Formula & Symmetry & System & Method & Surface energy γ [J/m2] \\
\hline
Sc3Zr2Co2 & C2/m & (001) surface, ending in Sc over Co & r2SCAN & 1.50 \\
V3Te & Pm-3n & (110) surface, ending in half a plane of Te over V & r2SCAN & 1.73 \\
SbTe & P-3m1 & (0001) surface, terminated by Te over Sb, Te, Sb, Te and Sb & r2SCAN+rVV10 & 0.16 \\
NbNi₄Rh & F-43m & (100) surface, terminated by a half layer of Rh over 2 Ni & r2SCAN & 2.66 \\
In₇GaP₈ & F-43m & (100) surface, terminated by a half layer of In over 4 P & r2SCAN+rVV10 & 1.11 \\
Y₂Cu₂In & P4/mbm & (100) surface, terminated by Y over Cu & r2SCAN & 1.38 \\
BaAgAsS₃ & C2/m & (11-1) surface, terminated by a half layer of S over As & r2SCAN+rVV10 & 0.40 \\
Ba₇SrTi₈O₂₄ & I4mm & (100) surface, terminated by a half layer of Ti₈O₁₆ over Ba₇SrO₈ & r2SCAN & 1.18 \\